Calculated properties

1. amorphous InGaZnO₄ with a low mass density of 5.53 g cm⁻³, O atom (neighbours Ga at 1.80 Å (which has 3 O), Zn at 2.20 Å (5 O), In at 2.22 Å (5 O), In at 2.40 Å (6 O); 2.51 Å from the defect) at an O vacancy (charge +2; the missing O was bonded to 2 In, 1 Ga and 1 Zn; nearest metals Ga at 2.2 Å, In at 2.3 Å, In at 2.6 Å, Zn at 3.7 Å and Zn at 3.7 Å), 1 eV smearing, energy calibration from the experimental ZnO peak position: LAK with a full core hole on r2SCAN geometries (remark: not checked against measurements; a learned potential made the glass; includes a lasting rearrangement of the glass) peak cross-section of the O K-edge absorption (1st of 2 peaks) 1.14 Mb, peak cross-section of the O K-edge absorption (2nd of 2 peaks) 0.82 Mb